Computed values

formula & symmetry & system & method & remark & result \\
\hline
Cu$_2$Sb$_2$Se$_5$ & - & neutral vacancy on the antimony sublattice in a sheet, 36 atoms per supercell & HSE06 & - & density of states within about 0.4 eV of the Fermi energy 0.326 states/eV per atom \\
CaCr$_2$O$_6$ & C2/m & scandium on the calcium site, 1 of 4 replaced & PBEsol+U & - & total spin moment per cell 9 μB; largest atomic spin magnetic moment 1.504 μB \\
Hf2PdCu2 & P4/mbm & Cd substituting for Pd, 1 in 6 & r2SCAN & - & ΔE$_{sub}$ 0.90 eV \\
TiNbO$_4$(100) surface & Pmma & 5.8 Å thick film & PBEsol & - & E$_{vac}$ − E$_F$ 4.03 eV \\
BaPtZn3 & I4mm & (100) surface, 8.8 Å film & HSEsol+SOC & doubtful: the cells may differ in a second way, such as a distortion that only some of them made, so their differences needn't come from the stated change & E$_{vac}$ − E$_F$ 2.53 eV \\
chalcopyrite MgSiAs2 & I-42d & Mn substituting for Mg, 1 in 10 & r2SCAN & - & a-axis lattice constant 5.902 Å; lattice parameter c 10.71 Å; average distance from the dopant site to its 4 nearest neighbors 2.562 Å; ΔV$_{atom}$/V$_{atom}$ -0.361 % \\
Ni$_2$AgAl$_3$(110) surface & P4/mmm & 8.1 Å thick film & r2SCAN+rVV10 & - & surface energy per unit area 1.71 J m⁻² \\
VNi$_2$Al(110) surface & P4/mmm & 5.6 Å thick film & r2SCAN & doubtful: the cells may be in different spin or electronic states, so their differences needn't come from the stated change & E$_{vac}$ − E$_F$ 4.65 eV \\